Calculated properties

Crystal & Symmetry & Case & Functional & Remark & Quadrupole coupling eQVzz/h of ¹⁷O [MHz] & Net spin on the atom (in its Voronoi cell) [electrons] \\
\hline
theta-aluminium oxide & - & Si$_{Al}$–H$_{i}$, charge +1, spin 1/2, on the Al site with 4 O at a mean 1.77 Å, about C1 symmetry, nucleus: O with 1 Si at 1.66 Å and 2 Al at 1.81 to 1.91 Å, 2.47 Å from the atom with the most spin & r2SCAN on HSE06 geometries & this charge is never the stable one & 4.54 & 0.052 \\
monoclinic hafnium dioxide & - & Sc$_{Hf}$–Si$_{Hf}$, charge 0, spin 1/2, about C1 symmetry, nucleus: O with 1 Si at 1.73 Å and 1 Hf at 2.21 Å, with the most spin & r2SCAN on HSE06 geometries & a lower, rearranged state exists & 7.99 & 0.497 \\
hafnium zirconate & Pc & Si$_{Hf}$–O$_{i}$, polar orthorhombic phase, Hf and Zr in alternate (001) planes, charge +1, spin 1/2, about C1 symmetry, nucleus: O with 1 Si at 1.80 Å, 2 Zr at 2.12 to 2.79 Å and 1 Hf at 2.31 Å, 2.49 Å from the atom with the most spin & r2SCAN on HSE06 geometries & this charge is never the stable one & -3.04 & 0.021 \\
α-quartz silicon dioxide & P3$_2$21 & C$_{Si}$–Na$_{i}$, charge 0, spin 1/2, about C1 symmetry, nucleus: O with 1 C at 1.37 Å, 1 Si at 1.65 Å and 1 Na at 2.77 Å, 1.37 Å from the atom with the most spin & r2SCAN on HSE06 geometries & - & -9.00 & 0.082 \\